Calculated properties

[PBEsol on rescaled r2SCAN geometries (VASP)] SiC (P63mc), Tl on Si's site at the triple Shockley stacking fault (5,3) on (0001), 4H polytype, Zhdanov numbers counted towards the Si face, charge -1, relative to its hexagonal site in the bulk on the polar fault's lower-energy side (remark: not checked against measurements; uncertain by about 0.01 eV from the potential step across the fault): site energy (0.9 Å from the fault's middle towards the anion face, in cubic stacking) = 0.127 eV, site energy (1.6 Å from the fault's middle towards the cation face, in hexagonal stacking) = 0.052 eV
[r2SCAN (VASP)] GaAs (gallium monoarsenide) (F-43m), Al solute atom at an Ga lattice site, coherent TB on (111),, rotation twin, q = 0, ΔE = E(defect at twin) − E(defect in bulk) (remark: not checked against measurements): site energy (1.2 Å from the fault's middle towards the anion face, in hexagonal stacking) = -0.002 eV, site energy (2.0 Å from the fault's middle towards the cation face, in cubic stacking) = -0.009 eV, site energy (4.5 Å from the fault's middle towards the anion face, in cubic stacking) = -0.002 eV, site energy (5.3 Å from the fault's middle towards the cation face, in cubic stacking) = 0.000 eV